compound	symmetry	case	functional	remark	result	measured
GaB5N6	P-62m	-1.6% biaxial strain in the (11-20) plane	r²SCAN+D3(BJ)	-	volume 9.3 Å³/atom	-
Hf2TiNb2N5	Immm	+0.75% biaxial strain in the (010) plane	DFT-PBEsol	-	near-Fermi-level density of states (DOS, window half-width ≈ 0.2 eV) 0.437 states/eV per atom; E_strain 2.609 meV per atom; half-trace of the in-plane stress tensor (compression negative) 5.380 GPa	-
Cd8S4Se3Te	Pm	-	Stillinger-Weber (force field)	-	shear modulus (VRH average) 33.41 GPa; E_Hill 83.51 GPa	-
Sc2PCl	Fmmm	at 3 GPa	rSCAN	-	near-Fermi-level density of states (DOS, window half-width ≈ 0.2 eV) 0.639 states/eV per atom	-
CdMnO3	I4/mcm	-	DFT (LDA)	-	net spin moment 0.00 μB per atom	-
Ge3Si11	R3m	+0.5% uniaxial strain along [0001]	GFN1-xTB (tight binding)	-	directionally averaged hole effective mass (harmonic mean) 0.235 mₑ; E_strain 0.233 meV per atom; σ (uniaxial, tension positive) 0.666 GPa	-
Ca2ZrSnO6	P4/mmm	-	revPBE	-	directionally averaged hole effective mass (harmonic mean) 1.504 mₑ	-
vacancy-ordered double perovskite Rb2PdCl6	Fm-3m	-	DFT (LDA)	-	calculated direct band gap 1.198 eV	-
NbCo3	Pm-3m	on the lattice of NbRu3	DFT-PBE	-	Debye temperature from elastic constants 343.4 K	-
LiGaO2 (lithium gallate)	P4_12_12	-	DFT-PBEsol	-	εs 6.9	LiGaO2 (Pna21): static permittivity 8.5 (for longitudinal-wave transducer element)
Zn6WO8	Fm-3m	at 4 GPa	PET-OMAD-S (machine-learned potential)	-	volume 10.5 Å³/atom	-
Ti2CS2	I4/mmm	at 4 GPa	DFT (LDA)	doubtful	near-Fermi-level density of states (DOS, window half-width ≈ 0.2 eV) 0.290 states/eV per atom	-
CaSrNb2O6	P4/mmm	-	LAK	doubtful: it includes the strain energy of another functional's geometry	ΔHf -2.95 eV per atom	-
K2SnWO6	P4/mmm	-	DFT-PBEsol	-	unit-cell edge length a 3.973 Å; c 8.142 Å; theoretical density 6.161 g/cm3; average nearest-neighbor distance 2.110 Å	-
Mg3Cu2O4Cl2	I4/mmm	at 3 GPa	PET-OMAD-S (machine-learned potential)	-	volume 11.9 Å³/atom	-
Zr2S2SeTe	-	sheet	DFT-r2SCAN	doubtful	ionization energy 5.24 eV	-